{"compound": "N2O adsorbed on Si(100)-(2×1) with one OH and one H per dimer, all OH on the same side of the row", "system": "coverage 0.85 per nm², reacted: split into N2 (unbound) and O (on Si), 1 N-O bond opened", "method": "r2SCAN+rVV10", "remark": "not checked against measurements; other products may be lower", "energy of reactive adsorption from the gas phase, negative for exothermic adsorption [eV]": -4.93}
{"compound": "PF5 adsorbed on α-cristobalite SiO2(101) with 4.9 single silanols per nm²", "system": "coverage 0.61 per nm², reacted: split into POHF4 (with OH from the surface, unbound) and F (on Si), 1 P-F bond opened", "method": "ωB97M-V//r2SCAN+rVV10", "remark": "the same calculation in r2SCAN+rVV10 missed its lab check; other products may be lower", "energy of reactive adsorption from the gas phase, negative for exothermic adsorption [eV]": -1.07}